{"compound": "FeMnGe (010) surface", "space_group": "Pmmn", "system": "3.8 Å film", "method": "SevenNet-l3i5 (machine-learned potential)", "surface energy σ [J/m2]": 1.37}
{"compound": "PtYbGe (010) surface", "space_group": "Pnma", "system": "8.7 Å film", "method": "r2SCAN", "remark": "doubtful", "surface energy σ [J/m2]": 1.32}
{"compound": "GaRh₂BaAs (100) surface", "space_group": "I4mm", "system": "8.4 Å film", "method": "LDA", "remark": "doubtful: it includes the strain energy of another functional's geometry", "surface energy σ [J/m2]": 1.32}
{"compound": "Cu₄Rh₃ (110) surface", "space_group": "I4/mmm", "system": "7.5 Å film", "method": "LDA", "remark": "doubtful: it includes the strain energy of another functional's geometry", "surface energy σ [J/m2]": 2.69}
{"compound": "Zn₃CdS₂Te₂ (112̄0) surface", "space_group": "P3m1", "system": "6.2 Å film", "method": "LDA", "remark": "doubtful: it includes the strain energy of another functional's geometry", "surface energy σ [J/m2]": 0.49}
{"compound": "Ca2CdO3", "space_group": "Immm", "system": "(001) surface, 10.0 Å film", "method": "PBEsol", "surface energy σ [J/m2]": 1.51}
{"compound": "AlGa₃Co₄ (110) surface", "space_group": "P4/mmm", "system": "4.0 Å film", "method": "LDA", "remark": "doubtful: it includes the strain energy of another functional's geometry", "surface energy σ [J/m2]": 2.32}
{"compound": "AuZr₃Hf₃Sb₂ (101̄0) surface", "space_group": "P6̄2m", "system": "20.0 Å film", "method": "PET-OMat-S (machine-learned potential)", "surface energy σ [J/m2]": 1.51}
{"compound": "ZnCu₂RuY₄ (112̄0) surface", "space_group": "R3̄m", "system": "7.3 Å film", "method": "PBEsol", "surface energy σ [J/m2]": 1.25}
{"compound": "Bi₂CaLi₂Na₂ (112̄0) surface", "space_group": "R3̄m", "system": "12.3 Å film", "method": "r²SCAN+D3(BJ)-ATM", "surface energy σ [J/m2]": 0.58}
{"compound": "MgHf5Ir6", "space_group": "Immm", "system": "(001) surface, 6.5 Å film", "method": "r2SCAN", "surface energy σ [J/m2]": 2.16}
{"compound": "CaSc2Pd2", "space_group": "P4/mbm", "system": "(100) surface, 3.9 Å film", "method": "optPBE-vdW", "remark": "doubtful: it includes the strain energy of another functional's geometry", "surface energy σ [J/m2]": 1.24}
{"compound": "IrGe (100) surface", "space_group": "Pnma", "system": "5.6 Å film", "method": "PET-OMat-S (machine-learned potential)", "surface energy σ [J/m2]": 1.96}
{"compound": "MgCd4S3Te2", "space_group": "I-4m2", "system": "(100) surface, 8.6 Å film", "method": "WC", "remark": "doubtful: it includes the strain energy of another functional's geometry", "surface energy σ [J/m2]": 0.33}
{"compound": "Ti3SiO", "space_group": "Cmcm", "system": "(110) surface, 11.9 Å film", "method": "SevenNet-l3i5 (machine-learned potential)", "surface energy σ [J/m2]": 1.65}
{"compound": "NiCo₃Rh₂ (112̄0) surface", "space_group": "P3m1", "system": "5.1 Å film", "method": "PBEsol", "surface energy σ [J/m2]": 2.76}
{"compound": "L12 AgCu3", "space_group": "Pm-3m", "system": "(111) surface, 6.4 Å film", "method": "LDA (VWN)", "remark": "doubtful: it includes the strain energy of another functional's geometry", "surface energy σ [J/m2]": 1.59}
{"compound": "Sc₇Ge₂Te₂ (010) surface", "space_group": "Imm2", "system": "13.7 Å film", "method": "BEEF-vdW", "remark": "doubtful: it includes the strain energy of another functional's geometry", "surface energy σ [J/m2]": 1.44}
{"compound": "AgAu₂ (100) surface", "space_group": "Cmcm", "system": "6.1 Å film", "method": "PBEsol", "surface energy σ [J/m2]": 1.20}
{"compound": "disodium cyanamide (Na₂CN₂)", "space_group": "C2/m", "system": "(010) surface, 9.9 Å film", "method": "N12", "remark": "doubtful: it includes the strain energy of another functional's geometry", "surface energy σ [J/m2]": 0.26}
{"compound": "ZnRh₂Ge (110) surface", "space_group": "P4/mmm", "system": "8.5 Å film", "method": "PBEsol", "surface energy σ [J/m2]": 1.39}
{"compound": "Ba2GaAsP", "space_group": "Pmmn", "system": "(100) surface, 4.3 Å film", "method": "SevenNet-0 (machine-learned potential)", "surface energy σ [J/m2]": 0.34}
{"compound": "Zn₂La₃Sr (101) surface", "space_group": "P4/mmm", "system": "14.5 Å film", "method": "r2SCAN", "surface energy σ [J/m2]": 0.81}
{"compound": "HgMgTe₂ (100) surface", "space_group": "Pmn2₁", "system": "4.6 Å film", "method": "PET-MAD-S 1.6 (machine-learned potential)", "surface energy σ [J/m2]": 0.24}